Simulation summary

Compound	Space group	Theory	Result
orthorhombic Na₂CsBSe₃	Pmmn, No. 59	hybrid DFT (HSE06)	calculated least direct gap 2.95 eV; calculated band gap with spin-orbit coupling 2.86 eV
triclinic C₂₂H₃₀N₁₂NiO₈	P1̄, No. 2	r2SCAN+rVV10	calculated least direct gap 2.59 eV